{"formula": "InGaZnO4 (space group R3m) doped with 3.1×10²¹ cm⁻³ Ti on 25% of the In sites", "case": "crystal with separate Ga and Zn layers, neutral dopants in a periodic supercell, undoped r2SCAN lattice parameters, without SOC", "xc": "HSE06 on r2SCAN geometries", "remark": "not checked against measurements", "calculated mean energy of the majority-spin impurity band in the gap (above the valence band edge) [eV]": 2.68, "calculated bottom of the majority-spin impurity band in the gap (above the valence band edge) [eV]": 2.54, "calculated top of the majority-spin impurity band in the gap (above the valence band edge) [eV]": 2.74, "filling of the majority-spin impurity band in the gap [%]": 100, "share on Ti of the majority-spin impurity band in the gap [%]": 87, "share on Ti's neighbors of the majority-spin impurity band in the gap [%]": 6}
{"formula": "SnO2 (P42/mnm) doped on the Sn site at an atomic ratio W/(W + Sn) = 2.08% (5.7×10²⁰ cm⁻³)", "case": "neutral dopants on a regular lattice, r2SCAN cell of the dopant-free crystal, SOC off", "xc": "LAK on r2SCAN geometries", "remark": "not checked against measurements", "calculated mean energy of the majority-spin impurity band in the gap (above the valence band edge) [eV]": 1.42, "calculated bottom of the majority-spin impurity band in the gap (above the valence band edge) [eV]": 1.41, "calculated top of the majority-spin impurity band in the gap (above the valence band edge) [eV]": 1.42, "filling of the majority-spin impurity band in the gap [%]": 100, "share on W of the majority-spin impurity band in the gap [%]": 70, "share on W's neighbors of the majority-spin impurity band in the gap [%]": 10}
{"formula": "bulk SnO2 (P42/mnm) in which W substitutes for 6.25 mol% of the Sn (dopant density 1.7×10²¹ cm⁻³)", "case": "neutral dopants on a regular lattice, r2SCAN cell of the dopant-free crystal, SOC off", "xc": "DFT-r2SCAN", "remark": "not checked against measurements; dopant states pin the Fermi level, so the carrier count is an estimate", "calculated mean energy of the majority-spin impurity band in the gap (above the valence band edge) [eV]": 1.81, "calculated bottom of the majority-spin impurity band in the gap (above the valence band edge) [eV]": 1.67, "calculated top of the majority-spin impurity band in the gap (above the valence band edge) [eV]": 1.88, "filling of the majority-spin impurity band in the gap [%]": 100, "share on W of the majority-spin impurity band in the gap [%]": 72, "share on W's neighbors of the majority-spin impurity band in the gap [%]": 7}
{"formula": "SnO2 (P42/mnm) with Bi on 2.08% of the Sn sites (5.7×10²⁰ cm⁻³)", "case": "periodic array of neutral dopants, at the undoped r2SCAN lattice, no spin-orbit coupling", "xc": "TASK on r2SCAN geometries", "remark": "not checked against measurements", "calculated mean energy of the majority-spin impurity band in the gap (above the valence band edge) [eV]": 1.60, "calculated bottom of the majority-spin impurity band in the gap (above the valence band edge) [eV]": 1.50, "calculated top of the majority-spin impurity band in the gap (above the valence band edge) [eV]": 1.62, "filling of the majority-spin impurity band in the gap [%]": 100, "share on Bi of the majority-spin impurity band in the gap [%]": 32, "share on Bi's neighbors of the majority-spin impurity band in the gap [%]": 50}
{"formula": "4H-SiC (P63mc) doped with bismuth to 1.0×10²¹ cm⁻³ (2.08% of the silicon sites)", "case": "neutral dopants periodically arranged on quasi-cubic sites (4 C neighbors, symmetry 3m), undoped lattice constants from r2SCAN, SOC omitted", "xc": "HSE06 on r2SCAN geometries", "remark": "not checked against measurements; another form is close in energy, and other methods may prefer it", "calculated mean energy of the majority-spin impurity band in the gap (above the valence band edge) [eV]": 2.89, "calculated bottom of the majority-spin impurity band in the gap (above the valence band edge) [eV]": 2.39, "calculated top of the majority-spin impurity band in the gap (above the valence band edge) [eV]": 2.98, "filling of the majority-spin impurity band in the gap [%]": 79, "share on Bi of the majority-spin impurity band in the gap [%]": 32, "share on Bi's neighbors of the majority-spin impurity band in the gap [%]": 39}
{"formula": "heavily boron-doped 3C-SiC (F-43m) with 0.926% carbon-site substitution (4.5×10²⁰ cm⁻³)", "case": "neutral dopants on a regular lattice, r2SCAN cell of the dopant-free crystal, SOC off", "xc": "TASK on r2SCAN geometries", "remark": "not checked against measurements; its carriers are neither clearly free nor bound; the valence band edge is ill-defined", "calculated mean energy of the majority-spin impurity band in the gap (above the valence band edge) [eV]": 0.07, "calculated bottom of the majority-spin impurity band in the gap (above the valence band edge) [eV]": 0.03, "calculated top of the majority-spin impurity band in the gap (above the valence band edge) [eV]": 0.13, "filling of the majority-spin impurity band in the gap [%]": 96, "share on B of the majority-spin impurity band in the gap [%]": 11, "share on B's neighbors of the majority-spin impurity band in the gap [%]": 11}
{"formula": "4H-SiC (P63mc) with N on 6.25% of the Si sites (3.0×10²¹ cm⁻³)", "case": "periodic array of neutral dopants, site beside 4 C (quasi-cubic), at the undoped r2SCAN lattice, site symmetry m, no spin-orbit coupling", "xc": "HSE06 on r2SCAN geometries", "remark": "not checked against measurements; another form is close in energy, and other methods may prefer it; the valence band edge is ill-defined", "calculated mean energy of the majority-spin impurity band in the gap (above the valence band edge) [eV]": 0.71, "calculated bottom of the majority-spin impurity band in the gap (above the valence band edge) [eV]": 0.47, "calculated top of the majority-spin impurity band in the gap (above the valence band edge) [eV]": 1.00, "filling of the majority-spin impurity band in the gap [%]": 100, "share on N of the majority-spin impurity band in the gap [%]": 28, "share on N's neighbors of the majority-spin impurity band in the gap [%]": 38}
{"formula": "heavily indium-doped 3C-SiC (F-43m) with 0.926% silicon-site substitution (4.5×10²⁰ cm⁻³)", "case": "neutral dopants on a regular lattice, r2SCAN cell of the dopant-free crystal, SOC off", "xc": "DFT-r2SCAN", "remark": "not checked against measurements; its carriers are neither clearly free nor bound; the valence band edge is ill-defined", "calculated mean energy of the majority-spin impurity band in the gap (above the valence band edge) [eV]": 0.06, "calculated bottom of the majority-spin impurity band in the gap (above the valence band edge) [eV]": 0.03, "calculated top of the majority-spin impurity band in the gap (above the valence band edge) [eV]": 0.11, "filling of the majority-spin impurity band in the gap [%]": 73, "share on In of the majority-spin impurity band in the gap [%]": 8, "share on In's neighbors of the majority-spin impurity band in the gap [%]": 20}
{"formula": "ZnO (P63mc) with Mo on 2.78% of the Zn sites (1.2×10²¹ cm⁻³)", "case": "periodic array of neutral dopants, at the undoped r2SCAN lattice, site symmetry 3m, no spin-orbit coupling", "xc": "DFT-r2SCAN", "remark": "not checked against measurements", "calculated mean energy of the majority-spin impurity band in the gap (above the valence band edge) [eV]": 0.92, "calculated bottom of the majority-spin impurity band in the gap (above the valence band edge) [eV]": 0.90, "calculated top of the majority-spin impurity band in the gap (above the valence band edge) [eV]": 0.95, "filling of the majority-spin impurity band in the gap [%]": 100, "share on Mo of the majority-spin impurity band in the gap [%]": 69, "share on Mo's neighbors of the majority-spin impurity band in the gap [%]": 20}
{"formula": "W-doped β-Ga2O3 (C2/m, 8.33% of Ga sites substituted, 3.2×10²¹ cm⁻³)", "case": "dopants: neutral and periodic, site neighbors: 6 O, lattice: undoped r2SCAN, site symmetry: m, SOC: off", "xc": "LAK on r2SCAN geometries", "remark": "not checked against measurements", "calculated mean energy of the majority-spin impurity band in the gap (above the valence band edge) [eV]": 3.08, "calculated bottom of the majority-spin impurity band in the gap (above the valence band edge) [eV]": 2.90, "calculated top of the majority-spin impurity band in the gap (above the valence band edge) [eV]": 3.19, "filling of the majority-spin impurity band in the gap [%]": 100, "share on W of the majority-spin impurity band in the gap [%]": 81, "share on W's neighbors of the majority-spin impurity band in the gap [%]": 10}
{"formula": "InP (F-43m) with C on 3.12% of the In sites (6.1×10²⁰ cm⁻³)", "case": "periodic array of neutral dopants, at the undoped r2SCAN+rVV10 lattice, site symmetry 3m, no spin-orbit coupling", "xc": "DFT-r2SCAN", "remark": "not checked against measurements; another form is close in energy, and other methods may prefer it", "calculated mean energy of the majority-spin impurity band in the gap (above the valence band edge) [eV]": 0.26, "calculated bottom of the majority-spin impurity band in the gap (above the valence band edge) [eV]": 0.19, "calculated top of the majority-spin impurity band in the gap (above the valence band edge) [eV]": 0.34, "filling of the majority-spin impurity band in the gap [%]": 100, "share on C of the majority-spin impurity band in the gap [%]": 25, "share on C's neighbors of the majority-spin impurity band in the gap [%]": 19}
{"formula": "bulk SnO2 (P42/mnm) in which Bi substitutes for 6.25 mol% of the Sn (dopant density 1.7×10²¹ cm⁻³)", "case": "neutral dopants on a regular lattice, r2SCAN cell of the dopant-free crystal, SOC off", "xc": "TASK on r2SCAN geometries", "remark": "not checked against measurements; its carriers are neither clearly free nor bound", "calculated mean energy of the majority-spin impurity band in the gap (above the valence band edge) [eV]": 1.64, "calculated bottom of the majority-spin impurity band in the gap (above the valence band edge) [eV]": 1.22, "calculated top of the majority-spin impurity band in the gap (above the valence band edge) [eV]": 1.76, "filling of the majority-spin impurity band in the gap [%]": 98, "share on Bi of the majority-spin impurity band in the gap [%]": 32, "share on Bi's neighbors of the majority-spin impurity band in the gap [%]": 50}
{"formula": "ZnO:Mo (P6_3mc, N_Mo = 8.8×10²⁰ cm⁻³, substitutional on 2.08% of the Zn sublattice)", "case": "neutral dopants on a regular lattice, r2SCAN cell of the dopant-free crystal, SOC off", "xc": "TASK on r2SCAN geometries", "remark": "not checked against measurements", "calculated mean energy of the majority-spin impurity band in the gap (above the valence band edge) [eV]": 1.17, "calculated bottom of the majority-spin impurity band in the gap (above the valence band edge) [eV]": 1.17, "calculated top of the majority-spin impurity band in the gap (above the valence band edge) [eV]": 1.17, "filling of the majority-spin impurity band in the gap [%]": 100, "share on Mo of the majority-spin impurity band in the gap [%]": 70, "share on Mo's neighbors of the majority-spin impurity band in the gap [%]": 20}
{"formula": "4H-SiC (P63mc) with B on 1.56% of the C sites (7.6×10²⁰ cm⁻³)", "case": "periodic array of neutral dopants, site beside 4 Si (quasi-cubic), at the undoped r2SCAN lattice, site symmetry 3m, no spin-orbit coupling", "xc": "TASK on r2SCAN geometries", "remark": "not checked against measurements; another form is close in energy, and other methods may prefer it; its carriers are neither clearly free nor bound; the valence band edge is ill-defined", "calculated mean energy of the majority-spin impurity band in the gap (above the valence band edge) [eV]": 0.07, "calculated bottom of the majority-spin impurity band in the gap (above the valence band edge) [eV]": -0.04, "calculated top of the majority-spin impurity band in the gap (above the valence band edge) [eV]": 0.21, "filling of the majority-spin impurity band in the gap [%]": 78, "share on B of the majority-spin impurity band in the gap [%]": 14, "share on B's neighbors of the majority-spin impurity band in the gap [%]": 13}
{"formula": "B-doped 3C-SiC (F-43m) with 3.7% of the C sites substituted (1.8×10²¹ cm⁻³)", "case": "neutral dopants on a regular lattice, r2SCAN cell of the dopant-free crystal, SOC off", "xc": "DFT-r2SCAN", "remark": "not checked against measurements; its carriers are neither clearly free nor bound; the valence band edge is ill-defined", "calculated mean energy of the majority-spin impurity band in the gap (above the valence band edge) [eV]": 0.15, "calculated bottom of the majority-spin impurity band in the gap (above the valence band edge) [eV]": 0.00, "calculated top of the majority-spin impurity band in the gap (above the valence band edge) [eV]": 0.36, "filling of the majority-spin impurity band in the gap [%]": 86, "share on B of the majority-spin impurity band in the gap [%]": 18, "share on B's neighbors of the majority-spin impurity band in the gap [%]": 17}
{"formula": "bulk SnO2 (P42/mnm) in which Bi substitutes for 4.17 mol% of the Sn (dopant density 1.1×10²¹ cm⁻³)", "case": "neutral dopants on a regular lattice, r2SCAN cell of the dopant-free crystal, SOC off", "xc": "DFT-r2SCAN", "remark": "not checked against measurements; its carriers are neither clearly free nor bound", "calculated mean energy of the majority-spin impurity band in the gap (above the valence band edge) [eV]": 1.41, "calculated bottom of the majority-spin impurity band in the gap (above the valence band edge) [eV]": 1.00, "calculated top of the majority-spin impurity band in the gap (above the valence band edge) [eV]": 1.51, "filling of the majority-spin impurity band in the gap [%]": 94, "share on Bi of the majority-spin impurity band in the gap [%]": 30, "share on Bi's neighbors of the majority-spin impurity band in the gap [%]": 47}
{"formula": "Al-doped 3C-SiC (F-43m) with 6.25% of the C sites substituted (3.0×10²¹ cm⁻³)", "case": "neutral dopants on a regular lattice, r2SCAN cell of the dopant-free crystal, SOC off", "xc": "HSE06 on r2SCAN geometries", "remark": "not checked against measurements; the valence band edge is ill-defined", "calculated mean energy of the majority-spin impurity band in the gap (above the valence band edge) [eV]": 0.95, "calculated bottom of the majority-spin impurity band in the gap (above the valence band edge) [eV]": 0.51, "calculated top of the majority-spin impurity band in the gap (above the valence band edge) [eV]": 1.42, "filling of the majority-spin impurity band in the gap [%]": 100, "share on Al of the majority-spin impurity band in the gap [%]": 20, "share on Al's neighbors of the majority-spin impurity band in the gap [%]": 31}
{"formula": "Si (Fd-3m) with N on 3.12% of the Si sites (1.5×10²¹ cm⁻³)", "case": "periodic array of neutral dopants, at the undoped r2SCAN lattice, site symmetry 3m, no spin-orbit coupling", "xc": "HSE06 on r2SCAN geometries", "remark": "not checked against measurements; another form is close in energy, and other methods may prefer it", "calculated mean energy of the majority-spin impurity band in the gap (above the valence band edge) [eV]": 0.12, "calculated bottom of the majority-spin impurity band in the gap (above the valence band edge) [eV]": 0.00, "calculated top of the majority-spin impurity band in the gap (above the valence band edge) [eV]": 0.24, "filling of the majority-spin impurity band in the gap [%]": 100, "share on N of the majority-spin impurity band in the gap [%]": 12, "share on N's neighbors of the majority-spin impurity band in the gap [%]": 40}
{"formula": "4H-SiC (P63mc) with Ga on 1.56% of the C sites (7.6×10²⁰ cm⁻³)", "case": "periodic array of neutral dopants, site beside 4 Si (hexagonal), at the undoped r2SCAN lattice, site symmetry 3m, no spin-orbit coupling", "xc": "TASK on r2SCAN geometries", "remark": "not checked against measurements; another form is close in energy, and other methods may prefer it", "calculated mean energy of the majority-spin impurity band in the gap (above the valence band edge) [eV]": 0.87, "calculated bottom of the majority-spin impurity band in the gap (above the valence band edge) [eV]": 0.63, "calculated top of the majority-spin impurity band in the gap (above the valence band edge) [eV]": 1.14, "filling of the majority-spin impurity band in the gap [%]": 100, "share on Ga of the majority-spin impurity band in the gap [%]": 30, "share on Ga's neighbors of the majority-spin impurity band in the gap [%]": 23}
{"formula": "crystalline InP (F-43m) containing 6.25 C_In impurities per hundred In sites (1.2×10²¹ cm⁻³)", "case": "periodic array of neutral dopants, at the undoped r2SCAN+rVV10 lattice, site symmetry 3m, no spin-orbit coupling", "xc": "HSE06 on r2SCAN geometries", "remark": "not checked against measurements; another form is close in energy, and other methods may prefer it; the valence band edge is ill-defined", "calculated mean energy of the majority-spin impurity band in the gap (above the valence band edge) [eV]": 0.35, "calculated bottom of the majority-spin impurity band in the gap (above the valence band edge) [eV]": 0.20, "calculated top of the majority-spin impurity band in the gap (above the valence band edge) [eV]": 0.52, "filling of the majority-spin impurity band in the gap [%]": 100, "share on C of the majority-spin impurity band in the gap [%]": 25, "share on C's neighbors of the majority-spin impurity band in the gap [%]": 25}
{"formula": "2H-MoTe2 (P63/mmc) with a substitutional Re_Mo density of 5.4×10²⁰ cm⁻³ (4.17% of the Mo sublattice)", "case": "bulk layered crystal, periodic array of neutral dopants, at the undoped r2SCAN+rVV10 lattice, site symmetry mm2, no spin-orbit coupling", "xc": "LAK on r2SCAN+rVV10 geometries", "remark": "not checked against measurements; another form is close in energy, and other methods may prefer it", "calculated mean energy of the majority-spin impurity band in the gap (above the valence band edge) [eV]": 0.40, "calculated bottom of the majority-spin impurity band in the gap (above the valence band edge) [eV]": 0.25, "calculated top of the majority-spin impurity band in the gap (above the valence band edge) [eV]": 0.47, "filling of the majority-spin impurity band in the gap [%]": 100, "share on Re of the majority-spin impurity band in the gap [%]": 22, "share on Re's neighbors of the majority-spin impurity band in the gap [%]": 10}
{"formula": "N-doped 3C-SiC (F-43m) with 3.7% of the Si sites substituted (1.8×10²¹ cm⁻³)", "case": "periodic dopant array, charge state q = 0, cell fixed to the undoped r2SCAN lattice, local symmetry 3m, no SOC", "xc": "HSE06 on r2SCAN geometries", "remark": "not checked against measurements; the valence band edge is ill-defined", "calculated mean energy of the majority-spin impurity band in the gap (above the valence band edge) [eV]": 0.96, "calculated bottom of the majority-spin impurity band in the gap (above the valence band edge) [eV]": 0.54, "calculated top of the majority-spin impurity band in the gap (above the valence band edge) [eV]": 1.30, "filling of the majority-spin impurity band in the gap [%]": 100, "share on N of the majority-spin impurity band in the gap [%]": 34, "share on N's neighbors of the majority-spin impurity band in the gap [%]": 33}